Calculated properties

At the DFT (r2SCAN) level, a film of Mg on InGaP$_{2}$ (110) shows an interface energy of -1.01 J/m².
At the DFT (r2SCAN) level, a film of Ag on Ga$_{2}$AsSb (110) shows an interface energy of 0.673 J/m².